Calculations on the MgI2(0001)/La2O2Te(101) interface with r2SCAN+rVV10 yield a work of separation of 0.282 J/m², a shortest distance across of 3.43 Å and an interface dipole of 0.114 eV. With r2SCAN+rVV10, we obtain for the Ca2Ga2O5(010)/Cu3VS4(110) interface a work of separation of 1.14 J/m², a shortest distance across of 1.89 Å and an interface dipole of 0.270 eV.